First-principles data

Mn$_2$O$_3$(OH) (Pm, No. 6) | r2SCAN+U | density: 4.62 g/cm³ | energy above competing phases: 3 meV/atom
YFeCo (P4/nmm, No. 129) | PBE | density: 6.40 g/cm³ | energy above competing phases: 70 meV/atom | cohesive energy: 4.79 eV/atom | states at Fermi level: 0.91 per eV per atom